| Compound | Space group | Case | Functional | Result |
|---|---|---|---|---|
| Zr5TaSi4 | P4/m, no. 83 | -1.2% equibiaxial strain in (001) | r²SCAN | electronic density of states near the Fermi level (within about 0.2 eV) 0.583 states/eV per atom; strain energy 5.057 meV atom⁻¹; ⟨σ_∥⟩ (tension positive) -3.834 GPa |
| Pt7Ni | Fm-3m, no. 225 | - | PBEsol+SOC | electronic density of states near the Fermi level (within about 0.2 eV) 1.576 states/eV per atom; maximum local spin moment 0.748 Bohr magnetons; largest single-atom μ_orb (magnitude) 0.053 Bohr magnetons |
| Nb2Co3Cu | R-3m | +2% biaxial strain in the (10-10) plane | WC | electronic density of states near the Fermi level (within about 0.2 eV) 1.449 states/eV per atom |
| TaFeNi2 | P4/mmm, no. 123 | - | BLYP | electronic density of states near the Fermi level (within about 0.2 eV) 0.809 states/eV per atom; average Fermi velocity 1.900 10⁵ m/s; near-E_F spin polarization -91.62 %; maximum local spin moment 1.282 Bohr magnetons |